Calculated properties

## BaNiGa3 (I4mm), (100) surface plane, 6.6 Å thick layer
r2SCAN+rVV10 results
work function Φ: 3.35 eV

## MnRhNiAl (F-43m), (110) surface, 4.1 Å film
r²SCAN results
work function Φ: 4.60 eV

## MgYAu4Zn2, film with its surfaces parallel to the (11-20) planes, thickness ~9 Å, Cu replacing the outermost Au atoms
r²SCAN results
work function Φ: 3.71 eV

## CaCu2As2 (P4/nmm), (100) surface, 8.2 Å film
WC results
work function Φ: 4.15 eV

## YMn2GeSi (I4mm), (100) surface, 7.7 Å film
GGA-PBEsol results
work function Φ: 4.25 eV

## TiNb2 (I4/mmm), (001) surface plane, 9.6 Å thick layer
optB88-vdW results
work function Φ: 3.41 eV

## Sc3Ru3BP2 (P-62m), (10-10) surface plane, 11.3 Å thick layer
GGA-PBEsol results
work function Φ: 3.74 eV

## NbMn2 (P63/mmc), (10-10) surface, 12.4 Å film
GGA-PBEsol results
work function Φ: 4.19 eV

## CoNi4Si10 (I4/m), (101) surface plane, 9.1 Å thick layer
r²SCAN results
work function Φ: 5.01 eV

## KMnTe2 (I-4m2), (100) surface, 10.7 Å film
LDA results
work function Φ: 3.76 eV

## Ti7Nb3, film with its surfaces parallel to the (100) planes, thickness t ≈ 13 Å (ordered-cell indices)
HISS results
work function Φ: 3.76 eV

## Au2Sn3 (R-3c), (10-11) surface plane, 11.7 Å thick layer
HSE results
work function Φ: 4.45 eV

## TaRhSi (Pnma), (100) surface plane, 9.5 Å thick layer
LDA results
work function Φ: 5.01 eV

## YNiIn2 (Cmcm), (001) surface plane, 7.3 Å thick layer
r²SCAN results
work function Φ: 4.03 eV

## LaScAl2 (P4/mmm), (110) surface plane, 10.0 Å thick layer
HSE results
work function Φ: 2.94 eV

## orthorhombic lanthanum titanium trioxide (Pnma), (100) surface plane, 5.6 Å thick layer
HSE results
work function Φ: 2.66 eV

## Hf2NbAl (Cmcm), (010) surface, 4.9 Å film
GGA-PBEsol results
work function Φ: 3.49 eV

## Zr4N3 (I4/mmm), (100) surface, 4.5 Å film
HSE results
remark: doubtful
work function Φ: 2.43 eV

## Pd5NiGeSi2 (Amm2), (010) surface plane, 11.3 Å thick layer
HSE results
work function Φ: 4.63 eV

## Zn4Ga5Al2 (C2/m), (100) surface plane, 10.4 Å thick layer
N12 results
work function Φ: 3.74 eV

## IrCo4Ag3 (P3m1), (11-20) surface plane, 6.7 Å thick layer
HSE results
work function Φ: 4.18 eV

## Mg3Ag2Ga4Al2 (P-3m1), (10-10) surface plane, 7.6 Å thick layer
GGA-PBEsol results
work function Φ: 4.35 eV

## Cr2PdTe6, 2D form
HSE results
work function Φ: 5.53 eV

## Sr2PdIn2 (C2/m), (010) surface plane, 8.8 Å thick layer
GGA-PBEsol results
work function Φ: 3.17 eV